DFT results

1. Sr2AgZn in No. 38: DFT-r2SCAN mean Bader basin volume (Sr) 24.3 Å³, mean Bader basin volume (Ag) 40.7 Å³, mean Bader basin volume (Zn) 37.0 Å³
2. SrPtGa in No. 62: DFT-r2SCAN mean Bader basin volume (Sr) 18.1 Å³, mean Bader basin volume (Pt) 29.4 Å³, mean Bader basin volume (Ga) 18.1 Å³